{"formula": "Cu2CdGeTe4", "sg": "I-42m", "case": "electrons", "xc": "r²SCAN + spin-orbit coupling", "remark": "The undoped crystal's own electrons and holes change the coefficient by 10 μV/K or more up to 10¹⁹ per cm³ at 300 K, up to 10¹⁹ at 600 K and up to 10²⁰ at 900 K, and the second set's often at heavier doping and lower temperature too. Those values hang on the gap, and on giving electrons and holes the same relaxation time. r2SCAN usually makes a gap too narrow. HSE06 gives these bands a gap of 0.48 eV", "S at carrier concentration 1e+18 cm⁻³ and T = 300 K [μV/K]": -64, "S at carrier concentration 1e+19 cm⁻³ and T = 300 K [μV/K]": -128, "S at carrier concentration 1e+20 cm⁻³ and T = 300 K [μV/K]": -57, "S at carrier concentration 1e+21 cm⁻³ and T = 300 K [μV/K]": -16}
{"formula": "MgCdSe2", "sg": "#115", "case": "n-type carriers", "xc": "r²SCAN + spin-orbit coupling", "S at carrier concentration 1e+18 cm⁻³ and T = 300 K [μV/K]": -270, "S at carrier concentration 1e+19 cm⁻³ and T = 300 K [μV/K]": -104, "S at carrier concentration 1e+20 cm⁻³ and T = 300 K [μV/K]": -27}
{"formula": "Y3InO6", "sg": "#148", "case": "n-type carriers", "xc": "HSE06 + spin-orbit coupling", "S at carrier concentration 1e+18 cm⁻³ and T = 300 K [μV/K]": -392, "S at carrier concentration 1e+19 cm⁻³ and T = 300 K [μV/K]": -203, "S at carrier concentration 1e+20 cm⁻³ and T = 300 K [μV/K]": -63}
{"formula": "Ca3SeS2", "sg": "#164", "case": "n-type carriers", "xc": "r²SCAN + spin-orbit coupling", "S at carrier concentration 1e+18 cm⁻³ and T = 300 K [μV/K]": -501, "S at carrier concentration 1e+19 cm⁻³ and T = 300 K [μV/K]": -305, "S at carrier concentration 1e+20 cm⁻³ and T = 300 K [μV/K]": -129, "S at carrier concentration 1e+21 cm⁻³ and T = 300 K [μV/K]": -33}
{"formula": "Ba2SiP2", "sg": "#14", "case": "valence-band holes", "xc": "HSE06 + spin-orbit coupling", "S at carrier concentration 1e+18 cm⁻³ and T = 300 K [μV/K]": 447, "S at carrier concentration 1e+19 cm⁻³ and T = 300 K [μV/K]": 255, "S at carrier concentration 1e+20 cm⁻³ and T = 300 K [μV/K]": 101, "S at carrier concentration 1e+21 cm⁻³ and T = 300 K [μV/K]": 50}
{"formula": "SrAgScS3", "sg": "#11", "case": "n-type carriers", "xc": "HSE06 + spin-orbit coupling", "S at carrier concentration 1e+18 cm⁻³ and T = 300 K [μV/K]": -441, "S at carrier concentration 1e+19 cm⁻³ and T = 300 K [μV/K]": -248, "S at carrier concentration 1e+20 cm⁻³ and T = 300 K [μV/K]": -91, "S at carrier concentration 1e+21 cm⁻³ and T = 300 K [μV/K]": -19}
{"formula": "wolframite-type MgWO4", "case": "n-type carriers", "xc": "r²SCAN + spin-orbit coupling", "S at carrier concentration 1e+18 cm⁻³ and T = 300 K [μV/K]": -640, "S at carrier concentration 1e+19 cm⁻³ and T = 300 K [μV/K]": -443, "S at carrier concentration 1e+20 cm⁻³ and T = 300 K [μV/K]": -254, "S at carrier concentration 1e+21 cm⁻³ and T = 300 K [μV/K]": -113}
{"formula": "metamunirite (NaVO3)", "case": "n-type carriers", "xc": "HSE06 + spin-orbit coupling", "remark": "The electrons are so heavy that they may hop rather than move in bands, which the calculation assumes", "S at carrier concentration 1e+18 cm⁻³ and T = 300 K [μV/K]": -782, "S at carrier concentration 1e+19 cm⁻³ and T = 300 K [μV/K]": -583, "S at carrier concentration 1e+20 cm⁻³ and T = 300 K [μV/K]": -386, "S at carrier concentration 1e+21 cm⁻³ and T = 300 K [μV/K]": -200}